| crystal | symmetry | theory | result |
|---|---|---|---|
| Cs<sub>14</sub>(Te<sub>3</sub>)(PO<sub>4</sub>)<sub>4</sub> | P1 | r²SCAN | total magnetic moment per atom 0.0 μB/atom |
| RuAu3P3 | P-31m | r2SCAN+rVV10 | computed band gap 0.0 eV |